| Compound | Symmetry | Case | Theory | Area fraction of {001} facets in the Wulff shape [%] |
|---|---|---|---|---|
| Na2YRu4P4 | #139 | face: (0 0 1) | r²SCAN | 65 |
| Ba2Nd2Cd2H | #139 | - | r2SCAN+rVV10 | 44 |